Compound  Symmetry  System  Theory  Remark  Fermi-surface average of vF [10⁵ m/s]
LuLaO2  R-3m  -  MS0  doubtful  4.882
Y2NiIn  P4/mmm  -  HSE06 hybrid DFT  doubtful  6.629
Sr2Y  I4/mmm  keeping the Sr2Ca lattice  rSCAN  -  1.720
W2CuAl  Pmmm  -  DFT-LDA  doubtful  4.490
TiAu2In  Fm-3m  -  DFT-LDA  -  3.906
AlAgZn  P-6m2  -  vdW-DF3-opt2  doubtful  8.975
TiAu2Al  Fm-3m  keeping the TiAu2In lattice  r2SCAN meta-GGA  -  4.362
PtTe3  P4/mmm  -  MS-PBEl  doubtful  10.08
NbPdGe  P-6m2  -  r2SCAN meta-GGA  doubtful  3.264
TiZn3  P4/mmm  -  DFT (PBEsol)  doubtful  4.922
MgAu2Sn  P4/mmm  -  HISS  doubtful  11.52
Nb2CrMn  Fm-3m  -  r2SCAN+rVV10  doubtful  3.976